Computed values

[HISS] ZrCuGe (space group Pnma), (001) surface, 7.3 Å film: density of states within about 0.2 eV of the Fermi level = 0.453 states/eV per atom
[HSE03] VPd2Zn (space group P4/mmm): density of states within about 0.2 eV of the Fermi level = 0.500 states/eV per atom, mean Fermi velocity = 4.852 10⁵ m/s
[r2SCAN] Zr2WVC4, (11-20) film, about 8 Å thick, with Hf for the outermost Zr: density of states within about 0.2 eV of the Fermi level = 0.345 states/eV per atom
[LDA] YCuBC (100) surface (space group P4/nmm), 3.5 Å thin film (remark: doubtful): density of states within about 0.2 eV of the Fermi level = 0.424 states/eV per atom